First-principles data

double perovskite barium calcium tungsten oxide in Fm-3m, No. 225, (110) face, 8.9 Å thick film by r²SCAN+rVV10 => conduction band minimum below the vacuum level 2.72 eV
TiMn2Ge in Fm-3m, Mg substituting for Ti, 1 in 8 by GAM (remark: doubtful) => electronic density of states near the Fermi level (within about 0.4 eV) 0.676 states/eV per atom, near-EF spin polarization -23.41 %, total spin moment ms of the cell 41.62 μB, maximum local spin moment 3.223 μB
Ta2Ru3IrAl2 in P4mm, (110) surface, 4.3 Å film by r2SCAN => average nearest-neighbor distance 2.574 Å, separation of the film's two opposite outermost atomic planes 2.283 Å, minimum interatomic distance 2.550 Å
Li2CeN2 in P-3m1, No. 164, (10-11) face, 10.7 Å thick film by N12 => specific surface energy 0.63 J m⁻²
Cs3RbCa2H8 in Amm2 by HSE06 => computed band gap 4.01 eV
sodium aluminum tetrafluoride in Cmcm, No. 63, (110) face, 3.5 Å thick film by vdW-DF2 => E_vac − E_VBM 8.70 eV
KYSiSe2S2 in P2_1, No. 4 by PBEsol (remark: doubtful) => conduction-band effective mass 1.25 m₀
Mg2CdHgTe4 in P3m1, (11-20) surface, 4.6 Å film by PBEsol => computed band gap 2.26 eV
TiSn4Se10 in P-3m1, neutral Sn vacancy (site 1 of 2), 45-atom cell, from the pure elements by r²SCAN+rVV10 (remark: doubtful: the cell's symmetry or starting geometry may have kept it from a lower structure) => E_form 5.59 eV
theta-tantalum(III) nitride in P-6m2, No. 187, potassium incorporated on the tantalum sublattice (K_Ta), site fraction 1/18 by r²SCAN+SOC (remark: doubtful: it includes the strain energy of another functional's geometry) => substitution energy E_sub 7.43 eV
Hg2Zn3Te5 in I-4m2 by Stillinger-Weber (force field) => lowest zone-centre optic mode frequency (negative when imaginary) 34.70 cm⁻¹
ordered In0.5Ga0.5Sb in Pmc2_1, No. 26, (110) face, 7.7 Å thick film by r2SCAN => computed band gap 0.88 eV; vs lab value: bulk In0.5Ga0.5Sb (alloy, F-43m): band gap = 0.34 eV
IrRh6Zn in P4/mmm by PBEsol+SOC => electronic density of states near the Fermi level (within about 0.4 eV) 1.062 states/eV per atom
Mn23C6 in Fm-3m, Au substituting for Mn (3-fold site), 1 in 23 by PBEsol (remark: doubtful) => electronic density of states near the Fermi level (within about 0.4 eV) 1.034 states/eV per atom, near-EF spin polarization 4.42 %, total spin moment ms of the cell 9.348 μB, maximum local spin moment 2.086 μB
rhombohedral barium bismuth oxide in R-3, No. 148, manganese incorporated on the bismuth sublattice (Mn_Bi) (site 2 of 2), site fraction 1/6 by r2SCAN (remark: doubtful: the moment doesn't fit the electron count, so bands are partly filled on this k-mesh) => computed widest gap in the density of states around EF 0.202 eV, computed HOMO-LUMO energy gap ΔEHL 0.000 eV
SrCu2AsSb in P4/nmm, No. 129, (100) face, 8.8 Å thick film by LDA (remark: doubtful: it includes the strain energy of another functional's geometry) => specific surface energy 0.88 J m⁻²